DFT results

Crystal; Symmetry; Case; Theory; Result
Ba3Au2Zn2As4; P-3m1; neutral Ba vacancy (next to 6 As and 6 Au), 33-atom cell; DFT-PBEsol; calculated electronic gap between occupied and empty levels 0.000 eV
Th2S3-type Ti2O3; Pnma; Hf substituting for Ti (site 2 of 2), 6.25% Hf; DFT-PBEsol; calculated electronic gap between occupied and empty levels 0.054 eV
Cu₂ZnGeS₃Te; Cm; neutral Zn on the Te site (Zn_{Te}), supercell size: 32 atoms; optPBE-vdW; calculated electronic gap between occupied and empty levels 0.131 eV
CaPd3S4; Pm-3n; Se substituting for S, 1 in 16; DFT-PBEsol; calculated electronic gap between occupied and empty levels 0.000 eV
ordered Sn₀.₂₅Ge₀.₇₅Te; Pm; neutral interstitial H (Hᵢ), supercell size: 32 atoms; rVV10; calculated electronic gap between occupied and empty levels 0.000 eV
ordered Ta₀.₂₅Nb₀.₇₅P; P1; neutral missing P atom (V_{P}) (site 3 of 5), supercell size: 32 atoms; N12; calculated electronic gap between occupied and empty levels 0.000 eV
Cu₂CdSnTe₄; I4̄2m; Si on the Cd site (Si_{Cd}), substitution level 1/4; EV93; calculated electronic gap between occupied and empty levels 0.000 eV
ZrSnS₂Se₂; P3̄m1; Sb on the Sn site (Sb_{Sn}), substitution level 1/4; HSE06+D3(BJ); calculated electronic gap between occupied and empty levels 0.000 eV
ordered Hf₀.₅Ti₁.₅CSe; P3m1; N on the C site (N_{C}) (next to 3 Hf and 3 Ti), substitution level 1/8; TM; calculated electronic gap between occupied and empty levels 0.000 eV
ordered In₀.₂₅Ga₀.₂₅Al₀.₅N; P4̄2c; Mg on the In site (Mg_{In}), substitution level 1/4; PBE0; "calculated electronic gap between occupied and empty levels 0.000 eV; net magnetic moment of the simulation cell (spin only) 1 Bohr magnetons; largest local magnetic moment (spin contribution) 0.215 Bohr magnetons"
Ba3Ru4Ga4; I-43m; -; DFT-HSE06; calculated electronic gap between occupied and empty levels 0.000 eV
chalcopyrite ZnSnAs₂; -; Au on the Sn site (Au_{Sn}), x_Au = 25%; DFT-PBEsol; calculated electronic gap between occupied and empty levels 0.000 eV